DFT results

| Formula | Symmetry | Method | Remark | Alloy formation enthalpy from the P2/m parent compounds TiCo₂Al₅ and TaCo₂Al₅ [meV atom⁻¹] |
|---|---|---|---|---|
| TaTiCo₄Al₁₀ | C2/m | r²SCAN | doubtful: the cell and its end members may not have kept one structure | -0.292 |